Calculated properties

hexagonal Re (rhenium) in P6_3/mmc, Fe impurity | optB86b-vdW on r2SCAN geometries (remark: the same calculation in r2SCAN missed its lab check on differences between solutes) | equilibrium activation energy of diffusion by vacancies, from its most stable site 4.93 eV
cubic Cu (copper) in Fm-3m, Sb impurity | RPBE on r2SCAN geometries (remark: the same calculation in r2SCAN missed its lab check on differences between solutes) | equilibrium activation energy of diffusion by vacancies, from its most stable site 1.36 eV